Computed values

transition-state theory on rev-vdW-DF2//r²SCAN+rVV10 (no better than guessing on published processes) run on amorphous MoO3 surface (4.1 OH nm⁻²) representing the native oxide on Mo relative to the amorphous SiO2 surface (4.1 OH nm⁻²), initial uptake of tricarbonyl(trimethylenemethane)ruthenium after the inhibitor trimethoxy(propyl)silane (100 Pa; a layer with a one-molecule gap in each cell wherever it stays), precursor partial pressure 10 Pa (remark: this method missed its lab check on sticking probabilities; first steps on ideal surfaces, not a film's selectivity; one patch of a glass that a learned potential made; the limits are for a further step that takes 1 s or no time; the reference surface relaxed to a lower form; the slab has a lower form; this approach missed its lab check on selectivity; uptake on oxidised Mo is rough) finished: lower bound on log₁₀(r_Mo,ox/r_SiO2) for oxidized Mo at 250 °C = -0.1, lower bound on log₁₀(r_Mo,ox/r_SiO2) for oxidized Mo at 350 °C = -2.0, upper limit of the common logarithm of the ratio of the uptake rate on oxidized molybdenum to that on SiO2 at 250 °C = 4.0, upper limit of the common logarithm of the ratio of the uptake rate on oxidized molybdenum to that on SiO2 at 350 °C = 5.6